Calculations on Mn2LaSi2 (#139) with DFT (PBE) yield a heat of formation of -0.5 eV/atom.

Calculations on AlNi4Sc (#187) with r2SCAN meta-GGA yield a magnetization M of 0.0 μ_B/atom.

With r2SCAN meta-GGA, we obtain for SnNiMn7 (#156) a mean atomic volume of 15 A^3/atom.

Calculations on GaMn2Y2Si (#99) (transition: Néel) with PBE force theorem yield a Curie-Weiss temperature ΘCW from force-theorem exchange parameters of 368 K.

Calculations on MnCo3Si2 (P-3m1) with r2SCAN meta-GGA yield an ε_misfit on Si(111) (best match with symmetry retained) of 1.8 %, a minimum coincidence cell area A_min on Si(111) (misfit ≤ 2%) of 13 Å², a lattice mismatch strain with Si(111) for the best simple match that retains symmetry of 1.8 % and a misfit strain for the best simple lattice match to Si(111) of 1.8 %.

With r2SCAN+U, we obtain for FeMnLaO6 (#149) a mean atomic volume of 12 A^3/atom.

With r2SCAN+U, we obtain for FeAg2F6 (#84) a heat of formation of -1.8 eV/atom.

Calculations on RhMn (#221) with r2SCAN meta-GGA yield an energy gain of noncollinear order over the lowest collinear state of 0.0 meV per magnetic atom, a non-collinear energy gain ΔE at fixed cell and atomic positions of 0.0 meV per magnetic atom, a stabilisation energy of non-coplanar magnetic order with respect to the lowest-energy planar or collinear order of 0.0 meV per magnetic atom, a stabilisation energy of the lowest-energy order found (collinear or non-collinear) with respect to the candidate's own magnetic order of 0.0 meV per magnetic atom, a m_net per magnetic atom (spins free to rotate) of 0.00 μB and a magnetization allowing for noncollinear spins of 0.00 T.

With r2SCAN meta-GGA, we obtain for CuCo3SnSe5 (P-4m2) a mean atomic volume of 23 A^3/atom.

Calculations on Ni2Cu3La2O8 (#139) with r2SCAN meta-GGA yield a mean atomic volume of 11 A^3/atom.

With r2SCAN meta-GGA, we obtain for Mo2Ag6O7ClF3 (#156) an ε_misfit on Si(111) (best match with symmetry retained) of 3.4 %, a lattice mismatch strain with Si(111) for the best simple match that retains symmetry of 3.4 % and a misfit strain for the best simple lattice match to Si(111) of 3.4 %.

With r2SCAN meta-GGA, we obtain for CrO (#131) a largest atom-resolved magnetic moment of 2.77 μB, a spontaneous magnetization of 0.00 T and an E(lowest non-FM order) − E(FM) of -315 meV per magnetic atom.

With r2SCAN+rVV10, we obtain for BiMnAsO (#129) a lattice mismatch strain with Fe(001) for the best simple match that retains symmetry of 1.2 %.

Calculations on TlRu2Mn4Te2 (#129) with r2SCAN meta-GGA yield a largest atom-resolved magnetic moment of 3.97 μB, a spontaneous magnetization of 0.00 T, an absolute spin polarisation at the Fermi level of 0.0 % and an E(lowest non-FM order) − E(FM) of -156 meV per magnetic atom.

With r2SCAN meta-GGA, we obtain for cubic Li3Sb a magnetization M of 0.0 μ_B/atom.

With r2SCAN meta-GGA, we obtain for K6CrMoO7F4 (P3m1) an ε_misfit on Si(111) (best match with symmetry retained) of 0.6 %, a minimum coincidence cell area A_min on Si(111) (misfit ≤ 2%) of 51 Å², a lattice mismatch strain with Si(111) for the best simple match that retains symmetry of 0.6 % and a misfit strain for the best simple lattice match to Si(111) of 0.6 %.

With r2SCAN meta-GGA, we obtain for Co2CsS2 (#139) (remark: the magnetic order is undecided) a magnetization M of 0.0 μ_B/atom.

Calculations on Co5Si2 (P-3m1) with r2SCAN meta-GGA yield a magnetization M of 0.9 μ_B/atom.

Calculations on MnLaAsO (#166) with r2SCAN+rVV10 yield a magnetization M of 0.0 μ_B/atom.

With r2SCAN meta-GGA, we obtain for Al4Cu2Ni3Cr (#123) a magnetization M of 0.0 μ_B/atom.

With r2SCAN+U, we obtain for Cr2O3 (#167) a calculated band gap Eg of 3.0 eV. Experiment gives it a band gap of 3.3 eV (crystalline).

With r2SCAN meta-GGA, we obtain for MnCoRh3Be (P4/nmm) a magnetization M of 0.1 μ_B/atom.

Calculations on SrTc2O6 (P42/mnm) with r2SCAN meta-GGA yield a calculated density of 5.61 g/cm^3, a decomposition energy (negative if stable) of 187 meV/atom, a cohesive energy of 5.37 eV/atom and a DOS at the Fermi level of 0.45 per eV per atom.

With r2SCAN meta-GGA, we obtain for CoLaO2F (#123) a largest atom-resolved magnetic moment of 2.40 μB, a spontaneous magnetization of 0.00 T and an E(lowest non-FM order) − E(FM) of -184 meV per magnetic atom.